- rhombohedral AlCu4Pt3 (R3m, rhombohedral): DFT-PBEsol cell parameter a 2.711 Å, lattice parameter c 50.26 Å
- tetragonal AgBaGaMg2 (I4mm, tetragonal), point defect La_{Ba}, 1 in 5: DFT-r2SCAN cell parameter a 4.685 Å, lattice parameter c 11.69 Å, average distance from the impurity site to the 16 nearest atoms 3.625 Å, lattice volume change on a per-atom basis -2.248 %
- Ni5Si2 (P2/m): DFT-r2SCAN cell parameter a 5.655 Å, lattice parameter b 4.867 Å, lattice parameter c 6.190 Å
- trigonal Co2Pt (P-3m1, trigonal), point defect Cu_{Pt}, 25% Cu: DFT-PBEsol cell parameter a 2.578 Å, lattice parameter c 6.207 Å, average distance from the impurity site to the 12 nearest atoms 2.598 Å, lattice volume change on a per-atom basis -2.892 %
- Hf5Ge3 (P63/mcm), Co substituting for Ge, 1 in 12: DFT-r2SCAN cell parameter a 7.931 Å, lattice parameter c 5.553 Å, average distance from the impurity site to the 11 nearest atoms 2.868 Å, lattice volume change on a per-atom basis -0.400 %
- hexagonal AuInSc (P-62m, hexagonal): DFT-r2SCAN cell parameter a 7.640 Å, lattice parameter c 3.632 Å, ρ 9.678 g/cm3, mean nearest-neighbour (NN) spacing 2.845 Å, shortest interatomic distance d_min 2.775 Å
- hexagonal Al5BaInSr4 (P-6m2, hexagonal), point defect Sn_{Al} (3-fold site), 1 in 20: DFT-r2SCAN cell parameter a 5.892 Å, lattice parameter c 11.08 Å, average distance from the impurity site to the 3 nearest atoms 2.860 Å, lattice volume change on a per-atom basis 0.270 %
- hexagonal Al3Ir (P63/mmc, hexagonal), point defect Ga_{Ir}, 25% Ga: DFT-r2SCAN cell parameter a 4.333 Å, lattice parameter c 7.667 Å, average distance from the impurity site to the 11 nearest atoms 2.712 Å, lattice volume change on a per-atom basis 1.898 %
- tetragonal PdRhSc2 (P4/mmm, tetragonal), point defect Ni_{Pd}, 1 in 8: DFT-r2SCAN cell parameter a 3.218 Å, lattice parameter c 6.593 Å, average distance from the impurity site to the 14 nearest atoms 2.986 Å, lattice volume change on a per-atom basis -0.741 %
- monoclinic AgAs3Ge2 (Cc, monoclinic): DFT-r2SCAN cell parameter a 7.024 Å, lattice parameter b 12.33 Å, lattice parameter c 6.961 Å
- orthorhombic Pt4Si4Zr3 (Immm, orthorhombic): DFT-r2SCAN cell parameter a 4.025 Å, lattice parameter b 6.802 Å, lattice parameter c 13.05 Å
- tetragonal CaIrP (I41md, tetragonal): DFT-r2SCAN cell parameter a 4.162 Å, lattice parameter c 13.24 Å, ρ 7.624 g/cm3, mean nearest-neighbour (NN) spacing 2.517 Å, shortest interatomic distance d_min 2.277 Å
- monoclinic Cd4Se3Te (Pc, monoclinic), point defect Bi_{Te}, 1 in 4: DFT-r2SCAN cell parameter a 8.525 Å, lattice parameter b 7.696 Å, lattice parameter c 8.329 Å, average distance from the impurity site to the 4 nearest atoms 2.855 Å, lattice volume change on a per-atom basis 0.462 %
- titanite-type AlCaO5Ta, point defect Cd_{Al}, 1 in 4: DFT-r2SCAN cell parameter a 6.809 Å, lattice parameter b 9.100 Å, lattice parameter c 7.514 Å, average distance from the impurity site to the 4 nearest atoms 2.105 Å, lattice volume change on a per-atom basis 3.859 %
- monoclinic Bi2Sb2Se3Te3 (C2/m, monoclinic): r2SCAN+D3(BJ) cell parameter a 7.297 Å, lattice parameter b 4.214 Å, lattice parameter c 20.21 Å
- rhombohedral AgBa2Cu (R3m, rhombohedral): DFT-r2SCAN cell parameter a 4.637 Å, lattice parameter c 25.12 Å, ρ 4.749 g/cm3, mean nearest-neighbour (NN) spacing 3.042 Å, shortest interatomic distance d_min 2.677 Å
- HfTiNi2Si2 (Pmn21): DFT-r2SCAN cell parameter a 3.711 Å, lattice parameter b 6.265 Å, lattice parameter c 7.076 Å, ρ 8.074 g/cm3, mean nearest-neighbour (NN) spacing 2.419 Å, shortest interatomic distance d_min 2.301 Å
- cubic AlCuRhSc (F-43m, cubic): DFT-r2SCAN cell parameter a 6.195 Å
- monoclinic AlBaO6Ti2 (Cm, monoclinic): DFT-r2SCAN cell parameter a 9.138 Å, lattice parameter b 5.620 Å, lattice parameter c 5.305 Å
- orthorhombic MgO6Pt3 (Cmmm, orthorhombic), point defect Be_{Mg}, 1 in 4: DFT-r2SCAN cell parameter a 7.100 Å, lattice parameter b 9.984 Å, lattice parameter c 3.171 Å, average distance from the impurity site to the 8 nearest atoms 2.325 Å, lattice volume change on a per-atom basis 0.332 %
- monoclinic AgBiSn2 (P21/m, monoclinic), point defect In_{Sn}, 1 in 12: DFT-PBEsol cell parameter a 4.211 Å, lattice parameter b 8.543 Å, lattice parameter c 5.939 Å, average distance from the impurity site to the 12 nearest atoms 3.300 Å, lattice volume change on a per-atom basis -0.240 %
- Ge2O3, 2D sheet: DFT-HSE06 cell parameter a 4.847 Å, height difference Δz between the highest and lowest atoms 4.082 Å
- tetragonal CaCoGa6 (P4/mmm, tetragonal): DFT-r2SCAN cell parameter a 4.130 Å, lattice parameter c 8.237 Å
- tetragonal LuO8Si2Ta (I-4m2, tetragonal): DFT-HSE06 cell parameter a 6.623 Å, lattice parameter c 5.910 Å